DFT results

transition-state theory on PBE0-D3(BJ) on r2SCAN+rVV10 geometries gives one N2 molecule in amorphous Si30B8O72 (borosilicate glass, 4 B : 15 Si) (remark: not checked against measurements; the glass is a bond-switching model; uncertain by an order of magnitude or more; a real film may be far more permeable) a log10 of the permeability coefficient in mol/(m·s·Pa) at infinite dilution and 200 °C, median over 5 simulation cells of -23.9, a log10 of the permeability coefficient in mol/(m·s·Pa) at infinite dilution and 400 °C, median over 5 simulation cells of -21.1 and a log10 of the permeability coefficient in mol/(m·s·Pa) at infinite dilution and 900 °C, median over 5 simulation cells of -18.1.
transition-state theory on rev-vdW-DF2 on r2SCAN+rVV10 geometries predicts that one Ar atom in amorphous-phase As2Se3 (remark: not checked against measurements; a learned potential made the glass; uncertain by an order of magnitude or more; a real film may be far more permeable; in some cells one of the path's saddles is unconfirmed, so the barrier may be too low, or a lower path may be missing, or the top is approximate, as no saddle converged) has a log10 of the permeability coefficient in mol/(m·s·Pa) at infinite dilution and 25 °C, median over 5 simulation cells of -30.1, a log10 of the permeability coefficient in mol/(m·s·Pa) at infinite dilution and 200 °C, median over 5 simulation cells of -24.1 and a log10 of the permeability coefficient in mol/(m·s·Pa) at infinite dilution and 400 °C, median over 5 simulation cells of -21.1.
transition-state theory on rev-vdW-DF2 on r2SCAN+rVV10 geometries gives one H2O molecule in amorphous LaAlO3 (remark: not checked against measurements; a learned potential made the glass; for the intact gas, which may also react with the glass; may be too low, as a cell with no path isn't counted; uncertain by an order of magnitude or more; a real film may be far more permeable; in some cells the gas reacts beyond the saddle, or one of the path's saddles is unconfirmed, so the barrier may be too low, or a lower path may be missing) a log10(permeability in mol/(m s Pa)), 200 °C, dilute gas, median from one supercell of -34.4 and a log10(permeability in mol/(m s Pa)), 400 °C, dilute gas, median from one supercell of -29.1.